Q: What does r2SCAN on r2SCAN+rVV10 geometries give for a Ta atom (bonded to 5 N, and to O of the surface) of intact adsorbed Ta(NMe2)5 on bare amorphous InGaZnO4 (coverage 0.86 per nm²) (remark: one small patch, and a learned potential made the glass; partly dissociated, with a bond stretched by over 18%; at best metastable, as a reacted form is lower; a bond of the surface opens)?
A: The Bader effective charge of tantalum in the ground state is 2.64 e, the final-state partial charge on Ta from Bader analysis, including the charge of the core hole is 2.38 e and the screening electrons gained by the adsorbate with the core hole (Bader count, which overstates charge transfer) is 0.30.

Q: What does transition-state theory on HSE06-D3(BJ)//r2SCAN+rVV10 give for the reaction O-H* + Ru(tmm)(CO)3 → O-Ru(CO)3(tmm·H)* (Ru(tmm)(CO)3 = tricarbonyl(trimethylenemethane)ruthenium) at a full inhibitor layer of octylphosphonic acid (bound by OctPO3H2 + OH* → PC8H18O3* + H2O; 0.7 per nm²) on methylated amorphous SiO₂ with 2.8 × 10¹⁴ Si-CH₃/cm² and 1.4 × 10¹⁴ OH/cm² (SiOCH model) (1.45 nm² cell, gas at 10 Pa) (remark: not checked against measurements; one patch of a glass that a learned potential made; the product can fall back, so it assumes a further step that takes 1 s; the slab may have a lower form; with estimated vibrations)?
A: The log10 of net reaction events per site per second at 150 °C, disregarding competing reactions is -27.0, the log10 of net reaction events per site per second at 250 °C, disregarding competing reactions is -24.5 and the log10 of net reaction events per site per second at 350 °C, disregarding competing reactions is -22.8.